Neutral hydrogen in an interstitial position (H_i) in orthorhombic RuNiAl12 in Amm2 (28-atom supercell) was studied in HISS, where its DOS near EF (about ±0.4 eV) equals 0.318 states/eV per atom.

The (11-20) surface of Ti4InBiN2 in P-6m2 (4.8 Å film) was studied in r2SCAN+SOC (remark: doubtful: it includes the strain energy of another functional's geometry), where its E_surf equals 1.39 J/m².

Within DFT-PBEsol, the (110) surface plane of monoclinic Sr5N2Se2 in C2/m (9.2 Å thick layer) is found to have an EA of 2.84 eV.

Within DFT (LDA), the (0001) surface plane of rhombohedral Sc4HfAl2 in R-3m (21.8 Å thick layer) is found to have a DOS near EF (about ±0.2 eV) of 1.288 states/eV per atom.

Within DFT-r2SCAN, Fe substituting for Al in Nb2AlC MAX phase in P63/mmc (25% Fe) is found to have a DOS near EF (about ±0.4 eV) of 0.404 states/eV per atom, a DOS spin polarization near EF of -6.41 %, a net magnetic moment of the simulation cell (spin only) of 1.708 μ_B and a largest local spin magnetic moment μ_spin of 2.551 μ_B.

monoclinic CdHgMg3Se5 in Cm was studied in DFT-HSE06, where its computed bandgap equals 1.49 eV.

Within DFT-r2SCAN, neptunium-site zirconium (Zr_Np) in cubic NpAl2 in Fd-3m (substituted fraction x = 1/8) is found to have a DOS near EF (about ±0.4 eV) of 0.838 states/eV per atom, a DOS spin polarization near EF of 49.02 %, a net magnetic moment of the simulation cell (spin only) of 32.41 μ_B and a largest local spin magnetic moment μ_spin of 4.077 μ_B.

A neutral vacancy on the lanthanum sublattice (V_La) (9-fold site) in tetragonal La8SiSb5 in I-4 (28-atom supercell) was studied in DFT-HSE06, where its DOS near EF (about ±0.4 eV) equals 0.688 states/eV per atom.

Within DFT-PBEsol, strontium-site barium (Ba_Sr) (4-fold site) in orthorhombic Sr5Ag3 in Fmmm (substituted fraction x = 1/20) is found to have a DOS near EF (about ±0.4 eV) of 0.714 states/eV per atom.

Within DFT-r2SCAN, hexagonal LuAuSi in P-6m2 (remark: doubtful) is found to have a DOS near EF (about ±0.4 eV) of 0.242 states/eV per atom.

Within DFT-HSE06, monoclinic Ag3I2ClBr6 in C2/m is found to have a heat of formation of -0.30 eV atom⁻¹.

Within DFT-PBEsol, the (110) surface plane of cubic MnCu2Ga in Fm-3m (8.3 Å thick layer) is found to have a mean nearest-neighbour (NN) spacing of 2.515 Å, a film thickness t from the outermost nuclear positions of 6.800 Å and a closest atom–atom distance of 2.499 Å.

The (100) surface plane of tetragonal ordered Hg0.4Zn0.6Te in I-4m2 (8.8 Å thick layer) was studied in DFT (LDA) (remark: doubtful: it includes the strain energy of another functional's geometry), where its E_surf equals 0.42 J/m².

The (101) surface plane of tetragonal Ti3Ru2Pt in P4/mmm (11.7 Å thick layer) was studied in MACE-MPA-0 (machine-learned potential), where its E_surf equals 2.28 J/m².

Within DFT-r2SCAN, the (10-10) surface plane of hexagonal La2Zn3Al6 in P-62m (20.1 Å thick layer) is found to have a mean nearest-neighbour (NN) spacing of 2.672 Å, a film thickness t from the outermost nuclear positions of 18.67 Å and a closest atom–atom distance of 2.520 Å.

Within GAM, Lu substituting for Sn in Cu2HgSnTe4 in I-42m (1 in 4) is found to have a computed electronic gap between occupied and empty levels of 0.000 eV.

Within DFT-PBEsol, tetragonal TiW2CrN2 in P4mm (remark: without LO-TO splitting) is found to have a maximum zone-center phonon frequency (no LO-TO splitting) of 630 cm^-1.

A neutral vacancy on the ruthenium sublattice (V_Ru) in monoclinic RuAgO4 in C2/c (24-atom supercell) was studied in PBEsol+DMFT, where its maximum dynamically screened moment of a d shell in the paramagnetic state equals 0.171 μ_B and its largest equal-time local magnetic moment of any d shell equals 1.668 μ_B.

Within DFT-HSE06, In5Al3P7As in R3m is found to have a computed largest Eg near the Fermi energy of 1.451 eV and a computed electronic gap between occupied and empty levels of 1.451 eV.

Mg6STe3Se2 in C2/m was studied in DFT-r2SCAN, where its Debye temperature (elastic) equals 337.8 K.

Within DFT-PBEsol, the (001) surface plane of orthorhombic CaLaSi2 in Cmcm (6.6 Å thick layer) is found to have an electron work function of 3.69 eV.

Within DFT (LDA), neutral antisite bromine on the chlorine sublattice (Br_Cl) in tetragonal CsAgBr2Cl in I4/mmm (30-atom supercell) is found to have a computed largest Eg near the Fermi energy of 1.771 eV and a computed electronic gap between occupied and empty levels of 0.000 eV.

The (010) surface of MgCdS2 in Cm (8.1 Å film) was studied in DFT-PBEsol, where its VBM depth below vacuum equals 6.32 eV.

The (001) surface plane of orthorhombic BaIrAs2 in Cmcm (4.5 Å thick layer) was studied in DFT-PBEsol, where its E_surf equals 0.63 J/m².